We ran r2SCAN+rVV10 on Ta11Re2Os3Se2 (P4mm) and found that its density is 16.59 g/cm3, its energy above the convex hull of competing phases is 97 meV/atom, its E_coh is 8.12 eV atom⁻¹ and its total density of states (TDOS) at EF is 0.55 per eV per atom.
We ran r2SCAN+rVV10 on AcNaRb2Cl6 (Fm-3m) and found that its net magnetic moment μ is 0.0 μ_B/atom.